We ran rev-vdW-DF2//r2SCAN+rVV10 on the reaction SiH3Me → SiH2Me* + H* (SiH3Me = methylsilane) on Cl-terminated Si0.5Ge0.5(100)-(2×1) (one Cl per dimer atom) (1.22 nm² periodic slab model) (remark: not checked against measurements; one random arrangement of the alloy) and found that its ΔEr for forming the adsorbed products from the non-interacting reactants is 0.39 eV. When the etch step (*N)SiF3 + *Si-F → *N-*Si + SiF4(g), where the two that stay were already bonded before the step (SiF4 leaving, with a neighbour's F; once the site has reacted with 2 HF) on β-Si3N4(0001) with F and NH coverages of 6.0 and 6.0 nm⁻², respectively (in-plane supercell area: 1.50 nm2) is calculated with ωB97M-V//r2SCAN+rVV10 (remark: r2SCAN+rVV10 missed its lab check on desorption), the reaction energy to the separated products is 3.27 eV. When the reaction Zr(CH3)* → Zr* + CH3* on Si-terminated ZrSi2(021) (axes c < a < b) is calculated with rev-vdW-DF2 (remark: this method puts whole depositions too far uphill), the reaction energy at infinite separation of the adsorbed species is -0.49 eV. When the reaction cyclo[CH(SiH2)CHCHCHCH]* → cyclo[CH(SiH)CHCHCHCH]* + H* on Si-terminated CoSi2(111) is calculated with RPBE//rev-vdW-DF2 (remark: not checked against measurements), the reaction energy at infinite separation of the adsorbed species is -0.63 eV. When the detachment of the hexafluoroacetylacetonato ligand from Ir(hfac)(CO) to form Ir(CO) on Ir(111) (reactant and both products adsorbed) (hfac: hexafluoroacetylacetonate) is calculated with r2SCAN+rVV10//rev-vdW-DF2 (remark: this method puts whole depositions too far uphill), the reaction energy at infinite separation of the adsorbed species is 0.24 eV. We ran optB88-vdW//r2SCAN+rVV10 on the reaction [C2H3O2]* + Hf(NEtMe)4 → NEtMe* + [C2H3O2]Hf(NEtMe)3 (Hf(NEtMe)4 = tetrakis(ethylmethylamido)hafnium) at a full inhibitor layer of acetic acid (bound by AcOH + OH* → C2H3O2* + H2O; 3.4 per nm²) on amorphous SiO2 with 4.1 OH per nm² (1.45 nm² cell) (remark: not checked against measurements; one patch of a glass that a learned potential made; the slab has a lower form) and found that its ΔEr for forming the adsorbed products from the non-interacting reactants is -1.87 eV and its energy of the separated products relative to the separated reactants is -0.66 eV. When CH3C(CH)O* + O* -> CH3C(C)O* + OH* on Co (0001) is calculated with rev-vdW-DF2 (remark: not checked against measurements), the reaction energy at infinite separation of the adsorbed species is 0.44 eV. When the reaction (MeCp)* → cyclo[C(CH2)CHCHCHCH]* + H* on Rh(211) is calculated with optB88-vdW//rev-vdW-DF2 (remark: not checked against measurements), the reaction energy at infinite separation of the adsorbed species is -0.26 eV.